{"formula": "Ti2Te", "sg": "I4/mmm", "case": "Ti-site Hf, 1 in 18", "xc": "GGA-PBEsol", "ΔE_sub [eV]": 0.37}
{"formula": "TaCsP2O8", "sg": "C2/m", "case": "neutral vacant Cs site, 48-atom cell, from the pure elements", "xc": "r²SCAN+D3(BJ)-ATM", "E_f [eV]": 6.97}
{"formula": "BaCuAs", "sg": "I41md", "case": "(100) surface, 11.0 Å film", "xc": "GGA-PBEsol", "WF [eV]": 3.03}
{"formula": "Ni3Nb2Si(10-10) surface", "sg": "P63/mmc", "case": "4.2 Å film", "xc": "vdW-DF3-opt2", "density of states N(E) averaged over approximately EF ± 0.2 eV [states/eV per atom]": 1.372}
{"formula": "ordered HgS0.2Se0.2Te0.6", "sg": "Cm", "case": "Te-site Bi (site 3 of 3), 1 in 9", "xc": "GGA-PBEsol", "ΔE_sub [eV]": 1.10}
{"formula": "HfScN2(11-20) surface", "sg": "R-3m", "case": "7.9 Å film", "xc": "GGA-PBEsol", "WF [eV]": 2.59}
{"formula": "Mg3SrC8", "sg": "Cm", "xc": "BEEF-vdW", "remark": "doubtful", "orientationally averaged effective hole mass (harmonic average) [m_0]": 5.314}
{"formula": "CoRu3Y2Si4", "sg": "P-4m2", "case": "neutral vacant Ru site (site 2 of 3), 30-atom cell, from the pure elements", "xc": "PET-OMat-S (machine-learned potential)", "E_f [eV]": 2.34}